Computed values

CaCoCrVSe<sub>6</sub> [P2/c, no. 13] | DFT-r2SCAN | largest atomic moment 2.87 μB | magnetisation 0.00 T | lead of parallel spins over the best other order -1 meV per magnetic atom
Ba<sub>2</sub>CoCu<sub>2</sub>N<sub>2</sub> [Cmce, no. 64] | DFT-PBEsol | largest atomic moment 1.20 μB | magnetisation 0.10 T | size of the spin polarisation at Fermi level 56 % | lead of parallel spins over the best other order 13 meV per magnetic atom
Cu<sub>3</sub>Cr<sub>2</sub>F<sub>17</sub> [P-1, no. 2] | r2SCAN+U+rVV10 | largest atomic moment 1.54 μB | magnetisation 0.00 T | lead of parallel spins over the best other order -48 meV per magnetic atom
Ag<sub>2</sub>TaXeF<sub>11</sub> [C2/c, no. 15] | DFT-r2SCAN | largest atomic moment 0.38 μB | magnetisation 0.00 T | lead of parallel spins over the best other order -15 meV per magnetic atom
Y<sub>2</sub>Cr<sub>2</sub>S<sub>5</sub> [Pnma, no. 62] | r2SCAN+rVV10 | largest atomic moment 3.37 μB | magnetisation 0.00 T | size of the spin polarisation at Fermi level 0.00 % | lead of parallel spins over the best other order -25 meV per magnetic atom
Y<sub>2</sub>Sc<sub>3</sub>Ni<sub>3</sub> [P4/mmm, no. 123] | DFT-r2SCAN (remark: the magnetic order is undecided) | largest atomic moment 0.07 μB | magnetisation 0.01 T | size of the spin polarisation at Fermi level 6 % | lead of parallel spins over the best other order 1 meV per magnetic atom
BaLa<sub>3</sub>O<sub>3</sub> [P3m1, no. 156] | DFT-r2SCAN (remark: the magnetic order is undecided) | largest atomic moment 0.25 μB | magnetisation 0.04 T | size of the spin polarisation at Fermi level 4 % | lead of parallel spins over the best other order 1 meV per magnetic atom
Zn7Fe22O40 [P1] | r2SCAN+U | largest atomic moment 4.00 μB | magnetisation 1.09 T | lead of parallel spins over the best other order -121 meV per magnetic atom
potassium copper trichloride (KCuCl<sub>3</sub>) [Ibam, no. 72] | r2SCAN+U | largest atomic moment 0.49 μB | magnetisation 0.00 T | lead of parallel spins over the best other order -112.7 meV per magnetic atom
Co<sub>2</sub>FeSbO<sub>6</sub> [R3, no. 146] | r2SCAN+U | largest atomic moment 3.93 μB | magnetisation 0.11 T | lead of parallel spins over the best other order -54 meV per magnetic atom
BaMnTaN<sub>3</sub> [Cc, no. 9] | DFT-r2SCAN | largest atomic moment 3.73 μB | magnetisation 0.00 T | lead of parallel spins over the best other order -107 meV per magnetic atom
Ni5SnO4(BO3)2 [Pnma] | r2SCAN+U | largest atomic moment 1.70 μB | magnetisation 0.00 T | lead of parallel spins over the best other order -16 meV per magnetic atom